DFT results

Formula  Space group  Case  Functional  Remark  Result
cubic BiInTi₆  Pm3̄, No. 200  Heᵢ⁰, 32-atom cell  r2SCAN+D3(BJ)-ATM  -  N(E) within ~0.4 eV of EF 1.341 states/eV per atom
rhombohedral Al₄Ir₂RhTi  R3̄m, No. 166  Ga_Al (8-fold site), 1 in 16  PBEsol  not the ground state; doubtful  N(E) within ~0.4 eV of EF 0.604 states/eV per atom; spin polarisation near the Fermi level 12.43 %; cell spin magnetic moment 2.629 Bohr magnetons; largest single-site spin moment (m_max) 0.814 Bohr magnetons